Simulation summary

| Crystal | System | Theory | Remark | E<sub>m</sub> of the Zr interstitial/interstitialcy along [-101] [eV] | E<sub>m</sub> of the Zr interstitial/interstitialcy along [1-21] [eV] |
|---|---|---|---|---|---|
| Zr diffusion along the coincidence interface of Ir(111) with O-terminated α-quartz SiO<sub>2</sub>(0001) | domain-matched at 13:4 surface unit cells, 13.9° twist, SiO<sub>2</sub> carrying strains of -0.4% and -0.4% | DFT-r2SCAN | this method missed its lab check; an idealized interface; metastable, as the host can rebuild around the defect; the defect probably lies lower away from the interface; may depend on the cell's width | 1.69 | 1.69 |